Simulation summary

crystal & symmetry & case & method & lowest zone-center optical phonon frequency (negative if imaginary) [1/cm] \\
\hline
AsF4 & P1, #1 & P = 3 GPa & HSE06+D3(BJ) & 65.13 \\
cubic perovskite SrFeO3 & Pm-3m, #221 & +3% isotropic strain within the (110) plane & DFT-PBEsol & 126.2 \\
Sc6GaN7 & Immm, #71 & - & DFT-HSE06 & 56.32 \\
TaNb2Rh3 & P4/mmm, #123 & - & DFT-PBEsol & 80.37 \\